Simulation summary

Hf3ZrO8 [P1] was studied in GW (G₀W₀@r²SCAN), where its calculated energy band gap equals 6.20 eV.
Within HSE06, Ba2Sb4SiS10 [P42/mbc] is found to have a calculated energy band gap of 2.08 eV.